| Crystal | Space group | Case | Method | Result |
|---|---|---|---|---|
| orthorhombic CdCa$_2$Sb$_2$ | Cmc2$_1$ | - | r2SCAN | formation energy -0.96 eV/atom |
| monoclinic Sc$_4$As$_2$SeS | P2/m | neutral vacant As site (site 1 of 2), 32-atom simulation cell, with respect to the elemental phases | PBEsol | formation energy 3.25 eV |